DFT results

Calculations on the reactant complex of the gas-phase ligand exchange Al(CH3CH(CH3)O)(CH3)2 + SiCl(CH3)3 → Al(CH3CH(CH3)O)(CH3)Cl + Si(CH3)4 (singlet) with ωB97X-D3(BJ) yield a r_Si–C (bond formed during the reaction) of 3.94 Å and a Si-C Mayer bond order (bond formed by the reaction) of 0.00.